crystal	symmetry	system	method	remark	result
FrNaH2	P4/nmm	neutral H vacancy (4-fold site), 32-atom cell	r2SCAN+rVV10	-	total spin moment per cell 1 μ_B; maximum site-projected spin moment 0.016 μ_B
stannite Cu2HgSiTe4	I-42m	Bi substituting for Te, 1 in 16	PET-OMat-S (machine-learned potential)	-	ΔE_sub 0.99 eV
Cl4I2K2Te	I4/mmm	-	DFT-r2SCAN	-	unit-cell edge length a 7.466 Å; c 11.13 Å; ρ 3.220 g cm⁻³; average nearest-neighbor distance 2.897 Å; average bond length from K to its 12 closest atoms 3.803 Å
Au4Pd2Sr	I4/mmm	-	DFT-PBEsol	-	N(E) within ~0.4 eV of EF 0.372 states/eV per atom
Ba4ClFN4	C2	-	DFT-HSE06	doubtful: it includes the strain energy of another functional's geometry	Ba2N2F–Ba2N2Cl mixing energy (C2/c endmembers as reference) 19.70 meV/atom
CoYb3	Pnma	-	TM	-	N(E) within ~0.4 eV of EF 0.704 states/eV per atom
GeSeSnTe	Cc	-	DFT-HSE06	doubtful: it includes the strain energy of another functional's geometry	enthalpy of formation -0.19 eV atom⁻¹
CSiV3	Pnma	(001) face, 5.6 Å film	DFT-HSE06	-	N(E) within ~0.2 eV of EF 0.632 states/eV per atom